Simulation summary

a-SiO$_2$ (4.1 OH/nm²), reaction Ru(tmm)(CO)3 → Ru(tmm)(CO)2* + CO (Ru(tmm)(CO)3 = tricarbonyl(trimethylenemethane)ruthenium) at a full inhibitor layer of HCOOH (bound by HCOOH + OH* → CHO2* + H2O; 4.1 per nm²), less one molecule per cell,, 1.45 nm² surface unit cell by rev-vdW-DF2//r²SCAN+rVV10 (remark: not checked against measurements; one patch of a glass that a learned potential made; the slab has a lower form) => ΔE$_{TS}$ (vs. separated reactants) 1.43 eV, activation barrier relative to the adsorbed state 1.89 eV, shift of the transition-state energy by the inhibitor, inhibited less uninhibited surface, each at its best site 0.34 eV, E(adsorbed products) − E(separated reactants) 1.28 eV, ΔE$_{rxn}$ (separated reactants → separated products) 1.44 eV
amorphous WO$_3$ slab with a surface OH density of 4.1 per nm², modeling the native oxide on tungsten, reaction O-H* + Ru(tmm)(CO)3 → O-Ru(CO)3(tmm·H)* (Ru(tmm)(CO)3 = tricarbonyl(trimethylenemethane)ruthenium) at a full inhibitor layer of butylphosphonic acid (bound by BuPO3H2 + OH* → PC4H10O3* + H2O; 1.4 per nm²), less one molecule per cell,, 1.46 nm² surface unit cell by r²SCAN+rVV10 (remark: not checked against measurements; from a constrained structure, not a true saddle; one patch of a glass that a learned potential made) => ΔE$_{TS}$ (vs. separated reactants) -0.13 eV, activation barrier relative to the adsorbed state 0.62 eV, shift of the transition-state energy by the inhibitor, inhibited less uninhibited surface, each at its best site -0.35 eV
amorphous HfO2 with 6.7 OH per nm², reaction O-H* + HfCp(NMe2)3 → O-Hf(C5H5)(NMe2)2* + HNMe2 (HfCp(NMe2)3 = (cyclopentadienyl)tris(dimethylamido)hafnium) at a full inhibitor layer of pivalic acid (bound by tBuCOOH + OH* → C5H9O2* + H2O; 3.3 per nm²), less one molecule per cell,, 1.19 nm² cell by r²SCAN+rVV10 (remark: not checked against measurements; one patch of a glass that a learned potential made) => ΔE$_{TS}$ (vs. separated reactants) 1.15 eV, activation barrier relative to the adsorbed state 2.23 eV, shift of the transition-state energy by the inhibitor, inhibited less uninhibited surface, each at its best site 2.88 eV, E(adsorbed products) − E(separated reactants) -0.06 eV, ΔE$_{rxn}$ (separated reactants → separated products) -0.32 eV
native copper oxide modeled as Cu$_2$O(100) with 5.6 bridging OH nm⁻², reaction O-H* + MoO2Br2 → O-MoO2Br* + HBr, 1.43 nm² surface unit cell by optB88-vdW//r²SCAN+rVV10 (remark: r2SCAN+rVV10 missed its lab check on barriers; the path was followed in a higher electronic state) => ΔE$_{TS}$ (vs. separated reactants) -0.44 eV
bare Cu(111) slab, reaction Si2Cl6 → Si(SiCl3)Cl2* + Cl* at a full inhibitor layer of butanethiol (bound by BuSH → C4H9S* + ½ H2; 6.1 per nm²), 1.48 nm² surface unit cell by rev-vdW-DF2//r²SCAN+rVV10 (remark: not checked against measurements; a surface atom is drawn up, over an unknown barrier; from a constrained structure, not a true saddle; its electronic state is in doubt) => ΔE$_{TS}$ (vs. separated reactants) 2.11 eV, activation barrier relative to the adsorbed state 2.45 eV, shift of the transition-state energy by the inhibitor, inhibited less uninhibited surface, each at its best site 1.85 eV
bare W(110) slab, reaction HfI4 → HfI3* + I* at a full inhibitor layer of acetic acid (bound by AcOH → C2H3O2* + ½ H2; 7.4 per nm²), less one molecule per cell,, 1.48 nm² surface unit cell by optB88-vdW//r²SCAN+rVV10 (remark: not checked against measurements; the inhibitors move aside, over an unknown barrier) => ΔE$_{TS}$ (vs. separated reactants) 1.00 eV, activation barrier relative to the adsorbed state 1.66 eV, shift of the transition-state energy by the inhibitor, inhibited less uninhibited surface, each at its best site 5.47 eV, E(adsorbed products) − E(separated reactants) 0.92 eV
amorphous Si$_3$N$_4$ with 4.3×10¹⁴ cm⁻² NH$_2$ and 4.3×10¹⁴ cm⁻² NH, reaction N-H* + MoCp2H2 → N-MoH(C5H5)2* + H2 (MoCp2H2 = bis(cyclopentadienyl)dihydridomolybdenum) at a full inhibitor layer of acetylacetone (enol) (bound by Hacac + NH2* → C5H7O2* + NH3; 3.4 per nm²), 1.16 nm² surface unit cell by r²SCAN+rVV10 (remark: not checked against measurements; from a constrained structure, not a true saddle; its edge-sharing tetrahedra may be unusually reactive; its electronic state is in doubt; one patch of a glass that a learned potential made; the slab has a lower form) => ΔE$_{TS}$ (vs. separated reactants) 5.86 eV, activation barrier relative to the adsorbed state 6.54 eV, shift of the transition-state energy by the inhibitor, inhibited less uninhibited surface, each at its best site 4.03 eV
hydroxylated ZrO$_2$($\bar{1}$11) in the monoclinic phase, with 4.5 bridging OH/nm², reaction O-[C4H12NSi]* + MoO2Cl2 → O-MoOCl2(O[C4H12NSi])* at a full inhibitor layer of bis(dimethylamino)dimethylsilane (bound by SiMe2(NMe2)2 + H* → SiC4H12N* + C2H7N; 2.3 per nm²), 1.33 nm² surface unit cell by optB88-vdW//r²SCAN+rVV10 (remark: not checked against measurements; the reference layer relaxed to a lower form; the top may be a constrained point on the way into the layer) => ΔE$_{TS}$ (vs. separated reactants) 1.53 eV
hydrogenated amorphous silicon nitride (SiN:H) with 20% H (modelled as Si44N62H26), reaction Si-N + CH3OH → Si-OCH3 + H-N of one molecule with one Si-N bond, at one 1.76 Å bond picked as typical, with the attacked Si bonded to 4 N, and the leaving N to 3 Si at angles of 120° and 122° to the bond by r²SCAN+rVV10 (remark: barely checked against measurements; the glass is a bond-switching model; probably about 0.2 eV too low, to judge by coupled cluster on molecules; the highest of 2 saddles; the attacked bond doesn't fully break; includes a lasting rearrangement of the glass; a higher saddle may lie on the way) => transition-state energy relative to the gas-phase molecule and pristine glass 3.23 eV
silicon-rich hydrogenated amorphous silicon nitride (SiN:H) with 13% H (modelled as Si52N56H16), reaction Si-N + NH3 → Si-NH2 + H-N of one molecule with one Si-N bond, at one 1.78 Å bond picked for a low transition state, with the attacked Si bonded to 3 N and 1 Si, and the leaving N to 3 Si at angles of 103° and 113° to the bond by r²SCAN on r²SCAN+rVV10 geometries (remark: barely checked against measurements; the glass is a bond-switching model; probably about 0.2 eV too low, to judge by coupled cluster on molecules) => transition-state energy relative to the gas-phase molecule and pristine glass 0.27 eV, activation barrier ΔE‡ referenced to the molecule's most stable precursor state at the bond 0.94 eV
bare Mo(110) slab, reaction [C5H7O2]* + MoOF4 → F* + [C5H7O2]MoOF3* at a full inhibitor layer of acetylacetone (enol) (bound by Hacac → C5H7O2* + ½ H2; 3.3 per nm²), 1.54 nm² surface unit cell by optB88-vdW//r²SCAN+rVV10 (remark: not checked against measurements; from a constrained structure, not a true saddle) => ΔE$_{TS}$ (vs. separated reactants) -0.08 eV
Si(100)-(2×1), with one H on each dimer atom, reaction Si-H* + Mo(C6H6)2 → Si-Mo(C6H6)(C6H6·H)*, 1.18 nm² cell by optB88-vdW//r²SCAN+rVV10 (remark: r2SCAN+rVV10 missed its lab check on barriers; a lower path may exist; a structure isn't fully relaxed) => ΔE$_{TS}$ (vs. separated reactants) 1.38 eV
amorphous Al2O3 with 7.2 OH per nm², reaction W(CO)6 → W(CO)5* + CO at a full inhibitor layer of (dimethylamino)trimethylsilane (bound by SiMe3(NMe2) + H* → SiC3H9* + C2H7N; 2.7 per nm²), 1.11 nm² cell by ωB97M-V//r²SCAN+rVV10 (remark: not checked against measurements; one patch of a glass that a learned potential made; the slab has a lower form) => ΔE$_{TS}$ (vs. separated reactants) 2.12 eV, activation barrier relative to the adsorbed state 2.80 eV, shift of the transition-state energy by the inhibitor, inhibited less uninhibited surface, each at its best site 1.53 eV, E(adsorbed products) − E(separated reactants) 1.73 eV, ΔE$_{rxn}$ (separated reactants → separated products) 1.01 eV
organosilicate glass (SiCOH) with 25% of its bridges as Si-CH$_2$-Si (Si$_{32}$C$_{16}$O$_{48}$H$_{32}$ model), reaction Si-O + H2 → Si-H + H-O of one molecule with one Si-O bond, attack on Si bonded to 3 O and 1 C, cleaving one typical 1.62 Å bond to O that bridges 2 Si at 138° by r²SCAN+rVV10 (remark: barely checked against measurements; the glass is a bond-switching model; probably about 0.2 eV too low, to judge by coupled cluster on molecules) => transition-state energy relative to the gas-phase molecule and pristine glass 2.88 eV, activation barrier ΔE‡ referenced to the molecule's most stable precursor state at the bond 2.90 eV
bare TiN(100) slab, reaction [C2H3O2]* + MoO2Cl2 → Cl* + [C2H3O2]MoO2Cl* at a full inhibitor layer of acetic acid (bound by AcOH → C2H3O2* + ½ H2; 5.6 per nm²), 1.78 nm² surface unit cell by r²SCAN+rVV10 (remark: not checked against measurements; from a constrained structure, not a true saddle) => ΔE$_{TS}$ (vs. separated reactants) 0.15 eV
SiOₓ glass (x = 1.75, simulated as Si$_{40}$O$_{70}$), reaction Si-Si + H2O → Si-OH + H-Si of one molecule with one Si-Si bond, at one 2.35 Å bond picked for a low product and as typical, with the attacked Si bonded to 3 O and 1 Si, and the leaving Si to 3 O and 1 Si at angles of 102°, 103° and 132° to the bond by r²SCAN+rVV10 (remark: barely checked against measurements; the glass is a bond-switching model; other bonds change too; probably about 0.2 eV too low, to judge by coupled cluster on molecules) => transition-state energy relative to the gas-phase molecule and pristine glass 1.77 eV, activation barrier ΔE‡ referenced to the molecule's most stable precursor state at the bond 2.40 eV
a-TiO$_2$ (4.1 OH/nm²), reaction O-H* + TiCl4 → O-TiCl3* + HCl at a full inhibitor layer of aniline (bound by aniline + OH* → C6H6N* + H2O; 2.7 per nm²), 1.46 nm² surface unit cell by HSE06-D3(BJ)//r²SCAN+rVV10 (remark: not checked against measurements; one patch of a glass that a learned potential made) => ΔE$_{TS}$ (vs. separated reactants) -1.41 eV, activation barrier relative to the adsorbed state 0.84 eV, shift of the transition-state energy by the inhibitor, inhibited less uninhibited surface, each at its best site -0.12 eV, E(adsorbed products) − E(separated reactants) -1.41 eV, ΔE$_{rxn}$ (separated reactants → separated products) -1.11 eV
bare Ru(0001) slab, reaction Hf(OtBu)4 → Hf(OtBu)3* + OtBu* (Hf(OtBu)4 = tetrakis(tert-butoxo)hafnium) at a full inhibitor layer of aniline (bound by aniline → C6H6N* + ½ H2; 1.9 per nm²), 1.57 nm² surface unit cell by r²SCAN+rVV10 (remark: not checked against measurements) => ΔE$_{TS}$ (vs. separated reactants) -0.66 eV, activation barrier relative to the adsorbed state 0.66 eV, shift of the transition-state energy by the inhibitor, inhibited less uninhibited surface, each at its best site 1.78 eV, E(adsorbed products) − E(separated reactants) -0.98 eV
amorphous hydrogenated silicon carbonitride (a-SiCN:H) containing 39 at.% hydrogen (Si$_{36}$N$_{22}$C$_{28}$H$_{54}$ model), reaction Si-N + H2 → Si-H + H-N of one molecule with one Si-N bond, min. found across such bonds by rev-vdW-DF2 on r²SCAN+rVV10 geometries (remark: barely checked against measurements; the glass is a bond-switching model; probably about 0.2 eV too low, to judge by coupled cluster on molecules; the attacked bond doesn't fully break) => transition-state energy relative to the gas-phase molecule and pristine glass 1.54 eV
borophosphosilicate glass with three B and two P to 14 Si (modelled as Si28B6P4O75), reaction P-O + H2O → P-OH + H-O of one molecule with one P-O bond, lowest found in a search over such bonds by rev-vdW-DF2 on r²SCAN+rVV10 geometries (remark: barely checked against measurements; the glass is a bond-switching model; probably about 0.2 eV too low, to judge by coupled cluster on molecules; a higher saddle may lie on the way; the H passes by way of another atom) => transition-state energy relative to the gas-phase molecule and pristine glass 0.74 eV
bare Pt(111) slab, reaction Mo(cht)(CO)3 → C10H7MoO3* + H* (by C-H scission; Mo(cht)(CO)3 = tricarbonyl(cycloheptatriene)molybdenum), 1.07 nm² surface unit cell by rev-vdW-DF2//r²SCAN+rVV10 (remark: r2SCAN+rVV10 missed its lab check on barriers; crowded by its periodic images; its electronic state is in doubt) => ΔE$_{TS}$ (vs. separated reactants) -2.39 eV
GaN(0001) with OH (θ = 0.75) and H$_2$O (θ = 0.25) coadsorbed on separate surface Ga atoms, etch step *Ga + *OH + HF(g) + H2O(g) → *Ga-F + H2O(g) + H2O(g) (HF turning OH into H2O, with H2O as the proton's relay), surface unit cell of 1.05 nm² by ωB97M-V//r²SCAN+rVV10 (remark: not checked against measurements; a barrierless path may exist; a lower path may exist; the polar slab has an unscreened field; the surface is metastable, as it has a lower form) => apparent activation barrier relative to the separated reactants -0.65 eV, reverse barrier from an intermediate 0.53 eV
organosilicate glass (SiCOH) with two methyl groups to three Si (modelled as Si27C18O45H54), reaction Si-O + HCl → Si-Cl + H-O of one molecule with one Si-O bond, at one 1.64 Å bond picked for a low product, with the attacked Si bonded to 3 O and 1 C, and the leaving O to 2 Si at an angle of 140° to the bond by r²SCAN+rVV10 (remark: barely checked against measurements; the glass is a bond-switching model; probably about 0.2 eV too low, to judge by coupled cluster on molecules) => transition-state energy relative to the gas-phase molecule and pristine glass 0.98 eV, activation barrier ΔE‡ referenced to the molecule's most stable precursor state at the bond 1.22 eV
amorphous SiO$_2$ containing one OH for every six silicon atoms (simulated as Si$_{36}$O$_{75}$H$_6$), reaction Si-O + NH3 → Si-NH2 + H-O of one molecule with one Si-O bond, single typical site: bond length 1.61 Å, Si under attack with 4 O neighbors, departing O with 2 Si neighbors and a bond angle of 156° by rev-vdW-DF2 on r²SCAN+rVV10 geometries (remark: barely checked against measurements; the glass is a bond-switching model; probably about 0.2 eV too low, to judge by coupled cluster on molecules) => transition-state energy relative to the gas-phase molecule and pristine glass 1.40 eV, activation barrier ΔE‡ referenced to the molecule's most stable precursor state at the bond 1.66 eV